Calculated properties

Within r²SCAN+rVV10, arsenic(III) telluride (No. 163) is found to have a calculated density of 6.02 g/cm3, a decomposition energy ΔEd (compound minus competing phases) of 28 meV/atom and a cohesive energy Ec of 2.71 eV per atom. In experiments on As2Te3 (C2/m), the density is 6 g/cm³ (300 K) and the cohesive energy is 2.64 eV per atom (heats of formation).

Within r²SCAN+rVV10, Cs2Sc3MgIr8Al2Ge2 (I4/mmm) is found to have a calculated density of 10.44 g/cm3, a cohesive energy Ec of 5.80 eV per atom and a DOS(EF) of 0.474 per eV per atom.

Within PBEsol, Ti3P-type Ta3Si is found to have a calculated density of 14.34 g/cm3, a decomposition energy ΔEd (compound minus competing phases) of -15 meV/atom and a DOS(EF) of 0.57 per eV per atom. Experimentally, it has a density of 14.11 g/cm³ (PTi3 type).

BiAs3O6 (P-1) was studied in r²SCAN+rVV10, where its calculated density equals 5.74 g/cm3, its decomposition energy ΔEd (compound minus competing phases) equals 11 meV/atom and its cohesive energy Ec equals 4.22 eV per atom.

Within r²SCAN, Co2V2O7 (P21/c) is found to have a calculated density of 4.37 g/cm3, a decomposition energy ΔEd (compound minus competing phases) of -8 meV/atom and a cohesive energy Ec of 5.60 eV per atom.

Within r²SCAN+rVV10, sodium thallium chloride (Na9TlCl10) (No. 65) is found to have a calculated density of 2.74 g/cm3, a decomposition energy ΔEd (compound minus competing phases) of 40 meV/atom and a cohesive energy Ec of 3.30 eV per atom.

Within r²SCAN+rVV10, β-thorium disilicide is found to have a calculated density of 7.87 g/cm3, a decomposition energy ΔEd (compound minus competing phases) of -39 meV/atom, a cohesive energy Ec of 5.98 eV per atom and a DOS(EF) of 0.43 per eV per atom. Measurements on it find a density of 7.828 g/cm³ (hexagonal, X-ray).

IrSi2 (Fm-3m) was studied in r²SCAN, where its calculated density equals 9.02 g/cm3, its decomposition energy ΔEd (compound minus competing phases) equals 58 meV/atom, its cohesive energy Ec equals 6.02 eV per atom and its DOS(EF) equals 0.31 per eV per atom.

manganese vanadium oxide (MnV3O7) (No. 62) was studied in r²SCAN+U, where its calculated density equals 3.93 g/cm3 and its decomposition energy ΔEd (compound minus competing phases) equals 14 meV/atom.

copper ruthenium oxide (Cu2RuO5) (No. 107) was studied in r²SCAN+U+rVV10, where its calculated density equals 4.01 g/cm3 and its decomposition energy ΔEd (compound minus competing phases) equals 142 meV/atom.

Within r²SCAN+rVV10, lanthanum silver aluminum sulfide (LaAg2AlS4) (No. 23) is found to have a calculated density of 4.98 g/cm3, a decomposition energy ΔEd (compound minus competing phases) of 55 meV/atom and a cohesive energy Ec of 4.55 eV per atom.

Within r²SCAN+U, magnesium cobalt oxide (Mg5Co2O8) (No. 71) (NSP calculation) is found to have a calculated density of 4.38 g/cm3.